Calculated properties

When the reaction O-H* + MoOF4 → O-MoOF3* + HF on amorphous SiO2 surface bearing 4.1 OH groups per nm² (1.45 nm² cell) is calculated with HSE06-D3(BJ)//r2SCAN+rVV10 (remark: r2SCAN+rVV10 missed its lab check on barriers; one patch of a glass that a learned potential made; the slab has a lower form), the Ea from the adsorbed state is 0.48 eV and the transition-state energy referenced to the reactants at infinite separation is -0.51 eV.